First-principles data

According to PW6B95-D3(BJ)//ωB97X-D3(BJ), the gas-phase ligand exchange Pt(MeCp)(CH3)3 + Al(CH3)3 → Pt(CH3)4 + Al(MeCp)(CH3)2 (remark: not checked against measurements) has a reaction enthalpy at 298 K of 122.6 kJ/mol. At the ωB97M-V//ωB97X-D3(BJ) level, the gas-phase formation of InH(CH3)2 and SiHCl2CH3 from In(CH3)3 and SiH2Cl2 via ligand exchange (remark: not checked against measurements) shows a reaction enthalpy at 298 K of -41.4 kJ/mol, a Gibbs energy of reaction at 100 °C and 1 bar of -39.1 kJ/mol, a Gibbs energy of reaction at 200 °C and 1 bar of -39.2 kJ/mol, a Gibbs energy of reaction at 300 °C and 1 bar of -39.4 kJ/mol and a Gibbs energy of reaction at 400 °C and 1 bar of -39.7 kJ/mol. At the ωB97M-V//PBE0-D3(BJ) level, the gas-phase reaction Si2H6 → 2 SiH3 (remark: not checked against measurements) shows a reaction enthalpy at 298 K of 323.8 kJ/mol. According to PW6B95-D3(BJ)//ωB97X-D3(BJ), the gas-phase reaction CoCp(CO)2 + SiH(NH2)3 → CoH(CO)2 + Si(NH2)3(cyclo[CHCHCHCHCH]) (second reactant: a molecular model of a hydride on nitride; surface modeled: silicon nitride) (remark: not checked against measurements) has a reaction enthalpy at 298 K of 191.6 kJ/mol.